- ZrTa2NbN4 (P4mm, tetragonal), (110) surface, 11.0 Å film: r²SCAN surface energy per unit area 1.33 J m-2
- RhCu4Zn5 (P4/mmm, tetragonal), (101) surface, 11.6 Å film: GGA-PBEsol surface energy per unit area 1.79 J m-2
- Pt2CuIn4 (R-3m, rhombohedral), (11-20) surface, 8.6 Å film: r²SCAN+SOC (remark: doubtful: it includes the strain energy of another functional's geometry) surface energy per unit area 0.95 J m-2
- LaRhSiN (P4/nmm, tetragonal), (100) surface, 5.9 Å film: r²SCAN+SOC surface energy per unit area 1.72 J m-2
- MgZn2O3 (P-3m1, trigonal), (10-10) surface, 7.8 Å film: HSE surface energy per unit area 2.06 J m-2
- Pb4SnS5 (C2/m, monoclinic), (110) surface, 7.8 Å film: WC (remark: doubtful: it includes the strain energy of another functional's geometry) surface energy per unit area 0.57 J m-2
- aluminum diboride (P6/mmm, hexagonal), (11-20) surface, 7.5 Å film: GGA-PBEsol surface energy per unit area 2.34 J m-2
- Nb4VIr5 (P4/mmm, tetragonal), (101) surface, 11.2 Å film: HISS (remark: doubtful: it includes the strain energy of another functional's geometry) surface energy per unit area 3.08 J m-2